beta-Si3N4 (P63/m), C on Si's site next to a vacancy of Si, charge 0, spin 1, about C1 symmetry, nucleus: N with 2 Si at 1.70 to 1.72 Å, with the most spin by DD-PBE0 on HSE06 geometries (remark: the ground state is unsure) -> isotropic ¹⁴N hyperfine coupling a 20.9 MHz, axial ¹⁴N hyperfine coupling b (A∥ = a + 2b) 17.9 MHz, quadrupole coupling eQVzz/h of ¹⁴N 4.29 MHz, net spin on the atom (in its Voronoi cell) 0.760 electrons